{"compound": "glassy InGaZnO4", "system": "Ga atom (with a share of the trapped electrons; neighbours O at 1.85, 1.88 and 1.90 Å; nearest metal In at 2.64 Å; 1.59 Å from the defect) at an O vacancy (charge 0; the missing O was bonded to 1 In, 1 Ga and 1 Zn; nearest metals In at 1.4 Å, Ga at 1.6 Å, Zn at 2.3 Å, Zn at 2.8 Å and Zn at 3.0 Å)", "method": "r2SCAN", "remark": "such values missed their lab check; a learned potential made the glass; the sign means little, as η is near 1", "C_Q(⁷¹Ga) [MHz]": -14.9, "asymmetry parameter η of the electric field gradient tensor": 0.93}